DFT results

formula	space group	system	theory	remark	result
tetragonal LaAgOS	P4/nmm	bands: hse06, direction: fastest, kelvin: 300, field: 100, length: 50	ensemble Monte Carlo (on r2SCAN's valleys corrected by HSE06)	-	maximum of the electron velocity–field curve 1.33 10⁷ cm/s; field E at which electron vd reaches 90% of v_max 170 kV/cm; drift velocity of electrons in an electric field of 100 kV/cm 0.94 10⁷ cm/s; electron ⟨E⟩ at 100 kV/cm 0.072 eV; average electron velocity over the first 50 nm at 100 kV/cm 0.90 10⁷ cm/s; μe along the field (Monte Carlo) 140 cm² V⁻¹ s⁻¹
tetragonal InAlP2	P-4m2	bands: hse06, direction: fastest, kelvin: 300, field: 100, length: 50	ensemble Monte Carlo (on r2SCAN's valleys corrected by HSE06)	-	maximum of the electron velocity–field curve 1.24 10⁷ cm/s; field E at which electron vd reaches 90% of v_max 61 kV/cm; electron velocity roll-off from the peak field Ep to 2E_p 14 %; drift velocity of electrons in an electric field of 100 kV/cm 1.24 10⁷ cm/s; electron ⟨E⟩ at 100 kV/cm 0.153 eV; average electron velocity over the first 50 nm at 100 kV/cm 1.28 10⁷ cm/s
Si2S3	R-3	bands: hse06, direction: fastest, kelvin: 300, field: 20, length: 50	ensemble Monte Carlo (on r2SCAN's valleys corrected by HSE06)	-	maximum of the electron velocity–field curve 0.63 10⁷ cm/s; field E at which electron vd reaches 90% of v_max 340 kV/cm; electron velocity roll-off from the peak field Ep to 2E_p 9 %; drift velocity of electrons in an electric field of 20 kV/cm 0.08 10⁷ cm/s; electron ⟨E⟩ at 20 kV/cm 0.043 eV; average electron velocity over the first 50 nm at 20 kV/cm 0.08 10⁷ cm/s
hexagonal BaZnOS	P63mc	bands: hse06, direction: fastest, kelvin: 300, field: 100, length: 50	ensemble Monte Carlo (on r2SCAN's valleys corrected by HSE06)	-	maximum of the electron velocity–field curve 1.73 10⁷ cm/s; field E at which electron vd reaches 90% of v_max 170 kV/cm; threshold field Eth for peak electron velocity 240 kV/cm; electron velocity roll-off from the peak field Ep to 2E_p 29 %; drift velocity of electrons in an electric field of 100 kV/cm 1.08 10⁷ cm/s; electron ⟨E⟩ at 100 kV/cm 0.063 eV
tetragonal MgCdSnGeP4	I-4	bands: hse06, direction: fastest, kelvin: 300, field: 100, length: 50	ensemble Monte Carlo (on r2SCAN's valleys corrected by HSE06)	-	maximum of the electron velocity–field curve 1.48 10⁷ cm/s; field E at which electron vd reaches 90% of v_max 10 kV/cm; threshold field Eth for peak electron velocity 15 kV/cm; electron velocity roll-off from the peak field Ep to 2E_p 26 %; drift velocity of electrons in an electric field of 100 kV/cm 0.63 10⁷ cm/s; electron ⟨E⟩ at 100 kV/cm 0.328 eV
tetragonal MgCdSn2P4	I-4	bands: hse06, direction: fastest, kelvin: 300, field: 100, length: 50	ensemble Monte Carlo (on r2SCAN's valleys corrected by HSE06)	-	maximum of the electron velocity–field curve 1.88 10⁷ cm/s; field E at which electron vd reaches 90% of v_max 12 kV/cm; threshold field Eth for peak electron velocity 18 kV/cm; electron velocity roll-off from the peak field Ep to 2E_p 28 %; drift velocity of electrons in an electric field of 100 kV/cm 0.76 10⁷ cm/s; electron ⟨E⟩ at 100 kV/cm 0.525 eV
monoclinic Hg2CdZnSeS3	Cm	bands: hse06, direction: fastest, kelvin: 300, field: 100, length: 50	ensemble Monte Carlo (on r2SCAN's valleys corrected by HSE06)	-	maximum of the electron velocity–field curve 2.04 10⁷ cm/s; field E at which electron vd reaches 90% of v_max 24 kV/cm; threshold field Eth for peak electron velocity 31 kV/cm; electron velocity roll-off from the peak field Ep to 2E_p 30 %; average electron velocity over the first 50 nm at 100 kV/cm 3.64 10⁷ cm/s; μe along the field (Monte Carlo) 880 cm² V⁻¹ s⁻¹
trigonal NaYMg2Cd4Te8	P-3m1	bands: hse06, direction: fastest, kelvin: 300, field: 100, length: 50	ensemble Monte Carlo (on r2SCAN's valleys corrected by HSE06)	still rising where the simulation ends	maximum of the electron velocity–field curve 0.74 10⁷ cm/s
monoclinic Li3MgGeP3	Cc	bands: hse06, direction: fastest, kelvin: 300, field: 100, length: 50	ensemble Monte Carlo (on r2SCAN's valleys corrected by HSE06)	with couplings borrowed from higher states, still rising where the simulation ends	maximum of the electron velocity–field curve 1.63 10⁷ cm/s
monoclinic LaBiO4	C2/c	bands: hse06, direction: fastest, kelvin: 300, field: 300, length: 50	ensemble Monte Carlo (on r2SCAN's valleys corrected by HSE06)	-	maximum of the electron velocity–field curve 1.86 10⁷ cm/s; field E at which electron vd reaches 90% of v_max 280 kV/cm; electron velocity roll-off from the peak field Ep to 2E_p 18 %; drift velocity of electrons in an electric field of 300 kV/cm 1.72 10⁷ cm/s; electron ⟨E⟩ at 300 kV/cm 0.144 eV; average electron velocity over the first 50 nm at 300 kV/cm 1.68 10⁷ cm/s
orthorhombic Be4Si3S10	C222	bands: hse06, direction: fastest, kelvin: 300, field: 20, length: 50	ensemble Monte Carlo (on r2SCAN's valleys corrected by HSE06)	-	maximum of the electron velocity–field curve 1.14 10⁷ cm/s; field E at which electron vd reaches 90% of v_max 85 kV/cm; electron velocity roll-off from the peak field Ep to 2E_p 10 %; drift velocity of electrons in an electric field of 20 kV/cm 0.56 10⁷ cm/s; electron ⟨E⟩ at 20 kV/cm 0.059 eV; average electron velocity over the first 50 nm at 20 kV/cm 0.48 10⁷ cm/s
SiS2	P42/nmc	bands: hse06, direction: fastest, kelvin: 300, field: 100, length: 50	ensemble Monte Carlo (on r2SCAN's valleys corrected by HSE06)	-	maximum of the electron velocity–field curve 1.84 10⁷ cm/s; field E at which electron vd reaches 90% of v_max 140 kV/cm; threshold field Eth for peak electron velocity 200 kV/cm; electron velocity roll-off from the peak field Ep to 2E_p 20 %; drift velocity of electrons in an electric field of 100 kV/cm 1.41 10⁷ cm/s; electron ⟨E⟩ at 100 kV/cm 0.081 eV
LiIn3As2Se2	P-4m2	bands: hse06, direction: fastest, kelvin: 300, field: 100, length: 50	ensemble Monte Carlo (on r2SCAN's valleys corrected by HSE06)	-	maximum of the electron velocity–field curve 2.01 10⁷ cm/s; field E at which electron vd reaches 90% of v_max 11 kV/cm; threshold field Eth for peak electron velocity 15 kV/cm; electron velocity roll-off from the peak field Ep to 2E_p 30 %; drift velocity of electrons in an electric field of 100 kV/cm 0.67 10⁷ cm/s; electron ⟨E⟩ at 100 kV/cm 1.061 eV
tetragonal HgZnSe2	I-42d	bands: hse06, direction: fastest, kelvin: 300, field: 100, length: 50	ensemble Monte Carlo (on r2SCAN's valleys corrected by HSE06)	-	maximum of the electron velocity–field curve 1.90 10⁷ cm/s; field E at which electron vd reaches 90% of v_max 11 kV/cm; average electron velocity over the first 50 nm at 100 kV/cm 4.72 10⁷ cm/s; μe along the field (Monte Carlo) 1700 cm² V⁻¹ s⁻¹
zinc-blende InP	F-43m	bands: hse06, direction: fastest, kelvin: 300, field: 100, length: 50, screening: 0.01185	ensemble Monte Carlo (on r2SCAN's valleys corrected by HSE06, with an input set by hand)	with an input chosen by hand	maximum of the electron velocity–field curve 2.33 10⁷ cm/s; field E at which electron vd reaches 90% of v_max 4.8 kV/cm; threshold field Eth for peak electron velocity 6.8 kV/cm; electron velocity roll-off from the peak field Ep to 2E_p 35 %; drift velocity of electrons in an electric field of 100 kV/cm 0.72 10⁷ cm/s; electron ⟨E⟩ at 100 kV/cm 0.946 eV
orthorhombic Li2GeSe3	Imm2	bands: hse06, direction: fastest, kelvin: 300, field: 100, length: 50, deformation: 0.5	ensemble Monte Carlo (on r2SCAN's valleys corrected by HSE06, with an input set by hand)	with an input chosen by hand, with couplings borrowed from higher states, still rising where the simulation ends	maximum of the electron velocity–field curve 1.67 10⁷ cm/s
tetragonal ZnSnP2	P-4m2	bands: hse06, direction: fastest, kelvin: 300, field: 20, length: 50	ensemble Monte Carlo (on r2SCAN's valleys corrected by HSE06)	-	maximum of the electron velocity–field curve 1.51 10⁷ cm/s; field E at which electron vd reaches 90% of v_max 15 kV/cm; electron velocity roll-off from the peak field Ep to 2E_p 16 %; drift velocity of electrons in an electric field of 20 kV/cm 1.50 10⁷ cm/s; electron ⟨E⟩ at 20 kV/cm 0.134 eV; average electron velocity over the first 50 nm at 20 kV/cm 1.26 10⁷ cm/s
orthorhombic Be3TeSe2	Cmc21	bands: hse06, direction: fastest, kelvin: 300, field: 100, length: 50	ensemble Monte Carlo (on r2SCAN's valleys corrected by HSE06)	-	maximum of the electron velocity–field curve 1.33 10⁷ cm/s; field E at which electron vd reaches 90% of v_max 240 kV/cm; drift velocity of electrons in an electric field of 100 kV/cm 0.93 10⁷ cm/s; electron ⟨E⟩ at 100 kV/cm 0.101 eV; average electron velocity over the first 50 nm at 100 kV/cm 0.91 10⁷ cm/s; μe along the field (Monte Carlo) 270 cm² V⁻¹ s⁻¹
tetragonal YBiO3	P4/nmm	bands: hse06, direction: fastest, kelvin: 300, field: 300, length: 50, alpha: 0.56	ensemble Monte Carlo (on r2SCAN's valleys corrected by HSE06, with an input set by hand)	with an input chosen by hand, with imaginary phonons left out, still rising where the simulation ends	maximum of the electron velocity–field curve 2.13 10⁷ cm/s
cubic LiBeP	F-43m	bands: hse06, direction: fastest, kelvin: 300, field: 100, length: 50, screening: 0.054	ensemble Monte Carlo (on r2SCAN's valleys corrected by HSE06, with an input set by hand)	with an input chosen by hand	maximum of the electron velocity–field curve 1.95 10⁷ cm/s; field E at which electron vd reaches 90% of v_max 120 kV/cm; electron velocity roll-off from the peak field Ep to 2E_p 16 %; drift velocity of electrons in an electric field of 100 kV/cm 1.64 10⁷ cm/s; electron ⟨E⟩ at 100 kV/cm 0.098 eV; average electron velocity over the first 50 nm at 100 kV/cm 1.54 10⁷ cm/s
SrCdSn2O6	R3	bands: hse06, direction: fastest, kelvin: 300, field: 300, length: 50	ensemble Monte Carlo (on r2SCAN's valleys corrected by HSE06)	-	maximum of the electron velocity–field curve 2.44 10⁷ cm/s; field E at which electron vd reaches 90% of v_max 280 kV/cm; drift velocity of electrons in an electric field of 300 kV/cm 2.32 10⁷ cm/s; electron ⟨E⟩ at 300 kV/cm 0.428 eV; average electron velocity over the first 50 nm at 300 kV/cm 2.14 10⁷ cm/s; μe along the field (Monte Carlo) 200 cm² V⁻¹ s⁻¹
orthorhombic SnGe3O8	Cmmm	bands: hse06, direction: fastest, kelvin: 300, field: 300, length: 50	ensemble Monte Carlo (on r2SCAN's valleys corrected by HSE06)	-	maximum of the electron velocity–field curve 2.92 10⁷ cm/s; field E at which electron vd reaches 90% of v_max 310 kV/cm; drift velocity of electrons in an electric field of 300 kV/cm 2.60 10⁷ cm/s; electron ⟨E⟩ at 300 kV/cm 0.213 eV; average electron velocity over the first 50 nm at 300 kV/cm 2.45 10⁷ cm/s; μe along the field (Monte Carlo) 420 cm² V⁻¹ s⁻¹
rhombohedral CdI	R3m	bands: hse06, direction: fastest, kelvin: 300, field: 100, length: 50, screening: 0.0362	ensemble Monte Carlo (on r2SCAN's valleys corrected by HSE06, with an input set by hand)	with an input chosen by hand	maximum of the electron velocity–field curve 0.51 10⁷ cm/s; field E at which electron vd reaches 90% of v_max 14 kV/cm; threshold field Eth for peak electron velocity 20 kV/cm; electron velocity roll-off from the peak field Ep to 2E_p 26 %; drift velocity of electrons in an electric field of 100 kV/cm 0.26 10⁷ cm/s; electron ⟨E⟩ at 100 kV/cm 0.453 eV
monoclinic LiSb3O8	P21/c	bands: hse06, direction: fastest, kelvin: 300, field: 300, length: 50	ensemble Monte Carlo (on r2SCAN's valleys corrected by HSE06)	-	maximum of the electron velocity–field curve 2.29 10⁷ cm/s; field E at which electron vd reaches 90% of v_max 380 kV/cm; drift velocity of electrons in an electric field of 300 kV/cm 1.85 10⁷ cm/s; electron ⟨E⟩ at 300 kV/cm 0.121 eV; average electron velocity over the first 50 nm at 300 kV/cm 1.79 10⁷ cm/s; μe along the field (Monte Carlo) 210 cm² V⁻¹ s⁻¹